Calculated properties

PH3(ads) on clean Ru(10-10), molecular adsorbate, areal density 1.09 nm⁻² by r²SCAN+rVV10 (remark: this method missed its lab check; at best metastable, as a reacted form is lower in r2SCAN+rVV10) => adsorption energy (negative if bound) -1.92 eV
H2 adsorbed on the (111) surface of iridium precovered with 2.5 hfac per nm², 1.61 nm² cell, hfac: hexafluoroacetylacetonate by r²SCAN+rVV10//rev-vdW-DF2 (remark: the same calculation in rev-vdW-DF2 missed its lab check on clean surfaces; an adsorbed state may be short-lived; only a state on top of the layer, and a chemisorbed one may have been missed; it may split as it lands) => adsorption energy (negative if bound) -0.04 eV